Task: estimate the HSE06 ΔSCF on r2SCAN+rVV10 geometries result for a surface Hf atom (bonded to 6 O, and to O of the adsorbate; 1.1 Å below the adsorbate-free surface's top heavy atom) beside reacted acetic acid (split into C2H3O2 (on Hf) and H (on O)) on hydroxylated (001) face of monoclinic-phase HfO2 bearing 7.6 bridging OH groups per square nanometer (coverage 0.95 per nm²) (remark: its lab check passed, but had no case like this; other products may be lower; less sure for a transition metal in a compound).
Answer: binding energy offset of the hafnium 4f7/2 photoemission peak from the substrate's own peak 0.40 eV